Computed values

r2SCAN meta-GGA run on Cr₂Ir₂Co₂GaSi (space group P4̄m2) finished: enthalpy of formation = -0.4 eV atom⁻¹
HSE06 hybrid DFT run on CaScMg₄Cu₄ (space group P1̄) finished: enthalpy of formation = -0.1 eV atom⁻¹
SCAN+rVV10 run on MgMnIn₄Se₈ (space group R3m) (remark: not the ground state; doubtful: it includes the strain energy of another functional's geometry) finished: enthalpy of formation = -0.7 eV atom⁻¹
SCAN+rVV10 run on TiAlRu (space group Pmma) finished: enthalpy of formation = -0.6 eV atom⁻¹
rVV10 run on AgMnSi (space group P4/nmm) finished: enthalpy of formation = 0.0 eV atom⁻¹
OFR2 run on TaTiIr₆ (space group P6̄m2) (remark: doubtful: it includes the strain energy of another functional's geometry) finished: enthalpy of formation = -0.7 eV atom⁻¹
BLYP run on La₂PdMgSb₂O₂ (space group P4̄m2) (remark: doubtful: it includes the strain energy of another functional's geometry) finished: enthalpy of formation = -2.0 eV atom⁻¹
DFT-LDA run on Ga₂Bi₂Te₅ (space group P3̄m1) (remark: doubtful: it includes the strain energy of another functional's geometry) finished: enthalpy of formation = -0.2 eV atom⁻¹
DFT-LDA run on MnCo₂PdNi₄ (space group Pmmm) (remark: doubtful) finished: enthalpy of formation = 0.1 eV atom⁻¹
SCAN run on MnNiSb₂ (space group P3̄m1) (remark: not the ground state; doubtful: it includes the strain energy of another functional's geometry) finished: enthalpy of formation = -0.2 eV atom⁻¹
SevenNet-0 (machine-learned potential) run on Ag₂TiTe₃ (space group Cmc2₁) finished: enthalpy of formation = -0.3 eV atom⁻¹
PET-OMAD-S (machine-learned potential) run on TiZrCN (space group P4/mmm) finished: enthalpy of formation = -1.4 eV atom⁻¹
HSE06 hybrid DFT run on MnIn (space group P4/mmm) finished: enthalpy of formation = 0.0 eV atom⁻¹
r2SCAN meta-GGA run on CeIrAl₄Si₂ (space group P4/mmm) (remark: doubtful) finished: enthalpy of formation = -0.7 eV atom⁻¹
DFT-LDA run on CsMg2Hg2As3 (space group Pmmm) (remark: doubtful: it includes the strain energy of another functional's geometry) finished: enthalpy of formation = -0.5 eV atom⁻¹
r2SCAN meta-GGA run on BaSrCrNbO₆ (space group F4̄3m), FM state finished: enthalpy of formation = -3.1 eV atom⁻¹